{"compound": "low-density a-InGaZnO₄ (ρ = 5.24 g/cm³)", "system": "Zn atom (bonded to 5 O; 2.51 Å from the defect) at interstitial H (charge -1; as a hydroxyl; nearest metals Zn at 2.5 Å, Ga at 2.5 Å, In at 2.6 Å, In at 2.7 Å and Zn at 3.0 Å)", "method": "r2SCAN", "remark": "not checked against measurements; a learned potential made the glass; metals trap two of the electrons, and in HSE06 such forms are almost never as stable as charge +1; includes a lasting rearrangement of the glass; without the cell's charged background, about 0.2 eV higher per unit of positive charge; with the core hole its sign may differ", "initial-state chemical shift of the Zn 1s binding energy from its mean in the defect-free film [eV]": -0.39, "defect-induced initial-state shift in the Zn 1s binding energy of the same atom [eV]": -0.19}
{"compound": "quartz (SiO₂)", "space_group": "P3₂21, #154", "system": "F–vacancy complex (F_O–v_Si), charge -2, spin 1/2, about C1 symmetry, nucleus: Si with 4 O at 1.60 to 1.65 Å, 1.6 Å from the atom with the most spin", "method": "PBEsol on HSE06 geometries", "remark": "HSE06, which gave the structure, may spread the hole too far", "atomic spin population (Voronoi partitioning) [electrons]": 0.008}
{"compound": "α-Al₂O₃(0001) bearing 15.3 bridging OH groups per nm², after uptake of 5.8 HF per nm²", "system": "reaction HF(g) → HF(surface, split or whole), lateral cell area of 1.37 nm²", "method": "r²SCAN+rVV10", "remark": "not checked against measurements; a rebuilt layer, which a real surface needn't reach", "average reaction energy from zero to this coverage [eV]": -1.32, "mean reaction energy between 4.4 nm⁻² and this coverage [eV]": -1.23}
{"compound": "a-InGaZnO (In:Ga:Zn = 3:1:2)", "system": "Ga atom (bonded to 4 O; 3.06 Å from the defect) at interstitial H (charge +1; as a hydroxyl; nearest metals Zn at 2.2 Å, Ga at 2.5 Å, Ga at 2.8 Å, Zn at 2.8 Å and In at 3.0 Å)", "method": "r2SCAN", "remark": "such values missed their lab check; a learned potential made the glass; the sign means little, as η is near 1", "quadrupole interaction constant C_Q of the ⁷¹Ga nucleus [MHz]": -10.8, "ηQ": 0.98}
{"compound": "clean ruthenium (0001) surface", "system": "reaction Hf(NMe2)4 → Hf(NMe2)3* + NMe2* (Hf(NMe2)4 = tetrakis(dimethylamido)hafnium) at a full inhibitor layer of acetic acid (bound by AcOH → C2H3O2* + ½ H2; 7.6 per nm²), lateral cell area: 1.57 nm²", "method": "rev-vdW-DF2//r²SCAN+rVV10", "remark": "not checked against measurements; from a constrained structure, not a true saddle; the inhibitors move aside, over an unknown barrier", "ΔETS (vs. separated reactants) [eV]": 5.00, "surface reaction barrier starting from the adsorbed state [eV]": 5.49, "shift of the transition-state energy by the inhibitor, inhibited less uninhibited surface, each at its best site [eV]": 7.56}
{"compound": "substitutional Al at the Ni site 1.6 Å below the Ni/Si-terminated NiSi(010) surface", "system": "indexed with b < a < c", "method": "RPBE on rescaled rev-vdW-DF2 geometries", "remark": "the same calculation in rev-vdW-DF2 missed its lab check on pure metals; metastable, as a structure with a displaced host atom lies lower", "E_f(Al_Ni) vs. solid Al and FM bulk Ni [eV]": 1.46, "impurity segregation energy, E(this site) − E(same site type 5.0 Å deep) [eV]": -0.43}
{"compound": "BH₂(a) → BH(a) + H(a) on the Rh(111) facet", "method": "harmonic transition-state theory on RPBE//rev-vdW-DF2", "log10(kf/s⁻¹) at 200 °C": 13.0, "log10(kf/s⁻¹) at 300 °C": 13.0, "log10(kf/s⁻¹) at 400 °C": 13.1, "log10 of the reverse rate constant in s⁻¹ at 300 °C, per site at unit coverages": 11.6}
{"compound": "reaction of aqueous HF with GeH(SiH₃)(OH)-H (a cluster model of SiGe) that breaks the Ge-H bond", "system": "3 additional explicit H₂O, etchant at 1 mol L⁻¹, alternative pathway (direct, no adduct) rather than the lowest found", "method": "ωB97M-V/SMD//B3LYP-D4", "remark": "this method missed its lab check; ωB97M-V's barriers for Ge and SiGe are far above those from measured etch rates", "ΔG‡(25 °C, largest rise from reactants or any earlier minimum) [kJ mol⁻¹]": 128.9}
{"compound": "an O vacancy near the interface of amorphous HfO2 on monolayer MoS2", "system": "3.1 Å into the amorphous HfO2 from interface 1, at a site bonded to 3 Hf, Fermi level at the VBM of monolayer MoS2, against O2 molecules", "method": "HSE06+D3(BJ)", "remark": "one site in one model; not checked against measurements", "E^f (q = +1) [eV]": 3.33}
{"compound": "mono-H-terminated Si(100)-(2×1) (one H bonded to each dimer atom)", "system": "etch step (*Si)2(*SiH)SiH + HF(g) → (*Si)(*SiH)SiHF + *SiH (HF breaking the Si-Si back bond), lateral cell area of 1.18 nm²", "method": "HSE06-D3(BJ)//r²SCAN+rVV10", "remark": "r2SCAN+rVV10 missed its lab check on barriers", "E(TS) − E(adsorbed state) [eV]": 1.83, "apparent activation barrier relative to the separated reactants [eV]": 1.65, "reverse reaction barrier [eV]": 1.97, "Ea,overall (largest rise from any state to a later one) [eV]": 1.83}
{"compound": "clean (1̄11)-oriented slab of monoclinic HfO₂", "system": "etch step SOCl2(g) → Cl (on 1 Hf) + SOCl (on 2 Hf and 1 O) (SOCl2 breaking its S-Cl bond), lateral cell area of 1.31 nm²", "method": "rev-vdW-DF2//r²SCAN+rVV10", "remark": "not checked against measurements", "reaction energy with the separated reactants as the zero of energy [eV]": -2.40}
{"compound": "cubic BAs", "space_group": "F4̄3m, #216", "system": "Sb replacing B, q = 0", "method": "r2SCAN", "remark": "such values missed their lab check", "initial-state EB(defective) − EB(pristine) for As 3d, averaged over 3 atoms 2.5 Å from the defect center [eV]": 0.21, "initial-state As 3d core-level shift ΔEB with respect to the perfect crystal for the atom at 2.7 Å from the defect centre [eV]": -0.54}
{"compound": "O vacancy near the interface of monoclinic HfO₂(001) on amorphous SiO₂", "system": "m-HfO₂, 3.5 Å from interface 2, 3×Hf coordination", "method": "r2SCAN", "remark": "one site in one model; the same calculation in HSE06 missed its lab check", "ε(0/-1) − E_VBM (monoclinic HfO₂) [eV]": 4.52}
{"compound": "an SnS-type monolayer of SnS", "system": "at -2% strain along the zigzag axis with the other axis held, relaxed from a polar start", "method": "PBEsol", "remark": "not checked against measurements", "lattice parameter in the armchair direction [angstrom]": 4.088, "unit-cell length along the zig-zag direction [angstrom]": 3.964, "thickness d (outermost atomic plane to outermost atomic plane) [angstrom]": 2.91, "off-centre shift of the cations in the armchair direction [angstrom]": 0.136, "2D polarisation P∥ parallel to the layer [pC/m]": 135, "mean effective charge of a metal cation over its polar off-centre shift [e]": 5.0}
{"compound": "AlH₃ adsorbed on the Al/Rh-terminated RhAl(110) surface", "method": "rev-vdW-DF2", "remark": "this method missed its lab check", "E_ads (negative if bound) [eV]": -3.24, "formation energy using bulk aluminum and the gas-phase H₂ molecule as references [eV]": -1.86}
{"compound": "a-InGaZnO (In:Ga:Zn = 3:1:1)", "system": "In atom (bonded to 5 O; 3.92 Å from the defect) at interstitial H (charge -1; as H on metal; nearest metals Zn at 1.7 Å, In at 1.9 Å, Zn at 2.5 Å, Ga at 3.0 Å and In at 3.1 Å)", "method": "LAK on r²SCAN geometries", "remark": "such values missed their lab check, which had only other elements; a learned potential made the glass; usually not the lowest form at this charge", "QCC C_Q for In-115 [MHz]": -373}
{"compound": "C54 TiSi2(001) / 7.7 O atoms per nm² / bcc Mo(110) junction", "system": "bottom layer first, surface-cell ratio 4:11, at most 2% strain, each crystal's close-packed direction rotated by 13° relative to that of the one below, lattice parameters ordered a < b < c", "method": "r2SCAN", "remark": "an idealized interface; a lower structure may exist", "Q_Bader/A of the O [e/nm²]": -11.3}
{"compound": "magnesium and silicon co-doped zinc blende GaN, 12.5 at.% Mg and 12.5 at.% Si on the cation sublattice", "system": "fully relaxed, single Ga₃₆Mg₆Si₆N₄₈ SQS", "method": "HSE06 on r²SCAN+rVV10 geometries", "remark": "this method missed its lab check", "calculated band gap (counting any defect levels) [eV]": 3.18}
{"compound": "a-InGaZnO (In:Ga:Zn = 2:2:1)", "system": "Zn atom (bonded to 4 O at 1.88 to 2.13 Å), quenched sample no. 6, free of defects", "method": "HSE06 on r²SCAN geometries", "remark": "such values missed their lab check; a learned potential made the glass; the sign means little, as η is near 1", "⁶⁷Zn C_Q [MHz]": -23.1}
{"compound": "SiHCl adsorbed on Mo/Si-terminated tetragonal MoSi2(110)", "method": "RPBE//rev-vdW-DF2", "remark": "the same calculation in rev-vdW-DF2 missed its lab check; some starts fell apart, so it may be short-lived", "formation energy taking SiH₄(g), HCl(g) and H₂(g) as reference states [eV]": -1.28}
{"compound": "Mo(110)-(2×1) with 0.5 ML of O in threefold hollow sites", "system": "surface Mo atom (bonded to O and 10 Mo, and to C of the adsorbate; 1.1 Å below the adsorbate-free surface's top heavy atom; one of 2 alike) beside reacted HfCp2Me2 (split into C11H13Hf (on O) and CH3 (on Mo)), surface concentration Γ = 0.89 nm⁻²", "method": "r²SCAN ΔSCF on r²SCAN+rVV10 geometries", "remark": "its lab check passed, but had no case like this; other products may be lower", "Mo 3d5/2 core-level binding energy relative to EF (calibrated against one experimental peak) [eV]": 228.14, "ΔEB(Mo 3d5/2) relative to the substrate line [eV]": 0.24, "initial-state term of ΔEB(Mo 3d5/2) relative to the substrate line [eV]": 0.33, "final-state term of ΔEB(Mo 3d5/2) relative to the substrate peak [eV]": -0.09}
{"compound": "initially bare Cu(100), after adsorbing 15.8 Cl per nm²", "system": "reaction Cl(g) → Cl(surface), 1.01 nm² cell", "method": "rev-vdW-DF2//r²SCAN+rVV10", "remark": "r2SCAN+rVV10 missed its lab check; a rebuilt layer, which a real surface needn't reach", "average reaction energy from zero to this coverage [eV]": -2.82}
{"compound": "orthorhombic Pca2_1 ZrO₂ with Al and Ti on 12.5% and 6.25% of the cation sites and compensating V_O on 3.12% of the O sites", "system": "fully relaxed, single Zr₂₆Al₄Ti₂O₆₂ SQS", "method": "r²SCAN+rVV10", "density [g/cm^3]": 5.564, "effective infrared-active mode frequency [cm-1]": 304}
{"compound": "wurtzite ZnO", "space_group": "P63mc", "system": "Ca on Zn's site, neutral, 1e20 defects/cm³, averaged over directions", "method": "HSE06 (partly with r²SCAN force constants) + T-matrix and Boltzmann transport", "remark": "the same calculation in r2SCAN missed its lab check", "κL (300 K, defect mass perturbation only) [W/(m K)]": 52.0, "κ_lat at room temperature with the defect modeled as a pure force-constant perturbation [W/(m K)]": 42.4}
{"compound": "otherwise H-covered 4H-SiC(11-20)", "system": "band of the bend of SiH bonded to three C (mixed with the motion of the slab's own bonds; skeletal bend at C bonded to four Si; the 2nd highest in wavenumber of 3 such; 8 modes per cell) at the reacting site after the step SiH4(g) → SiH3* + H* (at two bonded surface atoms (bare Si and bare C)), 1.1 nm² cell", "method": "PBEsol", "remark": "not checked against measurements; the product may have lower forms; less sure, as it couples to atoms that were held; rough, from few k-points", "in-plane infrared intensity Ix + Iy per cell [km/mol]": 3100}
{"compound": "B in place of one Co atom 2.1 Å below the Al/Co-terminated CoAl(110) surface", "system": "B relaxes off the site", "method": "BEEF-vdW on rescaled rev-vdW-DF2 geometries", "remark": "the same calculation in rev-vdW-DF2 missed its lab check on pure metals", "formation energy of substitutional B on the Co site relative to BH₃(g) − 3/2 H₂(g) and ferromagnetic Co(s) [eV]": 1.04}
{"compound": "a-InGaZnO (In:Ga:Zn = 4:2:3)", "system": "O atom (bonded to 2 In and 2 Zn; 2.98 Å from the defect) at interstitial H (charge +1; as a hydroxyl; nearest metals Zn at 2.4 Å, In at 2.5 Å, Zn at 2.5 Å, In at 2.6 Å and In at 2.6 Å)", "method": "r2SCAN", "remark": "not checked against measurements; a learned potential made the glass; without the cell's charged background, about 0.2 eV higher per unit of positive charge; with the core hole its sign may differ", "initial-state chemical shift of the O 1s binding energy from its mean in the defect-free film [eV]": 0.33, "defect-induced initial-state shift in the O 1s binding energy of the same atom [eV]": 0.23}
{"compound": "polar orthorhombic (Pca21) Hf₀.₅Zr₀.₅O₂ with Ti on 6.25% of the cation sites", "system": "-2% biaxially strained (001) film, disorder represented by a single Hf₁₅Zr₁₅Ti₂O₆₄ SQS, concerted polarization flip, polar and spacer layers exchanging roles", "method": "r²SCAN+rVV10", "V‡ per cation site [Å3]": 32.33, "calculated band gap (at the transition state) [eV]": 3.47}
{"compound": "single interstitial Mg atom in a-Ta₃₆Si₁₄N₅₀", "system": "largest-void insertion with ionic relaxation, mean of the per-site values", "method": "PBEsol on r²SCAN geometries", "remark": "not checked against measurements; a learned potential made the glass; the glass settled further at some sites", "solution energy referenced to bulk Mg [eV]": -1.01}
{"compound": "Ge in place of one Al atom in the top plane of the Al(111) surface", "method": "r²SCAN+rVV10 on rescaled rev-vdW-DF2 geometries", "remark": "the same calculation in rev-vdW-DF2 missed its lab check on pure metals", "ΔE_sub (Ge from Ge(s), Al to Al(s)) [eV]": 0.21, "impurity segregation energy, E(this site) − E(same site type 4.7 Å deep) [eV]": -0.34}
{"compound": "initially bare CoSi2(111), ending in a Si-Co-Si trilayer, after adsorbing 24.6 H per nm²", "system": "lateral cell area of 1.10 nm²", "method": "r²SCAN+rVV10", "remark": "a rebuilt layer, which a real surface needn't reach; from a provisional projection", "mean Si–Co back-bond ICOHP on the unmodified surface (bonds that stay intact, surface Si later lifted and bonded to 3 added H) [eV]": -2.45, "mean post-modification ICOHP of the unbroken back bonds to cobalt for a lifted surface silicon atom bonded to 3 of the added hydrogen atoms [eV]": -1.76}
{"compound": "GaN", "space_group": "P63mc", "system": "ordered alloy with Al on 1 of 2 Ga sites, wurtzite structure, neutral GaAlN2 cell of symmetry P3m1, Al fills whole (0001) planes, in tension along [0001], other stresses relaxed", "method": "r2SCAN", "relative change in volume ΔV/V0 under 15% tensile strain [%]": 12.3, "relative change in volume ΔV/V0 under 16.2% tensile strain [%]": 13.6, "relative change in volume ΔV/V0 under 17.5% tensile strain [%]": 15.2}